Computed values

ordered Cd₀.₇₅Hg₀.₂₅Se₀.₂₅Te₀.₇₅ [Cm] by DFT (PBEsol) (remark: without LO-TO splitting) → top zone-centre optical mode 178 cm⁻¹
Al₆Fe₅ [Immm] by DFT (PBEsol) → softest optical mode frequency at q = 0 (negative if unstable) 115.4 cm⁻¹
AgBS₂ [C2/c] by DFT (PBEsol) (remark: without LO-TO splitting) → top zone-centre optical mode 806 cm⁻¹
VScB₄ [P6/mmm] by HSE06 hybrid DFT → density of states N(E) averaged over approximately EF ± 0.2 eV 0.176 states/eV per atom
Lu₄SiCCl₄ [P2/m] by rev-vdW-DF2 → average distance from C to its 6 nearest neighbors 2.487 angstrom, average distance from Si to its 6 nearest neighbors 2.696 angstrom
SnCdPb₆S₈ [P2/m], neutral Sn-on-S antisite defect (Sn_S) (next to 1 Cd and 5 Pb), 32-atom cell, from the pure elements by HSE06 hybrid DFT (remark: doubtful: it includes the strain energy of another functional's geometry) → formation enthalpy 3.22 eV
Gd₂B₃C₂ [Cmmm], (100)-oriented surface, 8.5 Å film by r2SCAN meta-GGA → density of states N(E) averaged over approximately EF ± 0.2 eV 0.301 states/eV per atom, degree of spin polarisation around EF 7.89 %, maximum site-projected spin moment 7.130 μB
Pd₂ZrSr [P4/mmm] by MACE-MPA-0 (machine-learned potential) (remark: without LO-TO splitting) → top zone-centre optical mode 147 cm⁻¹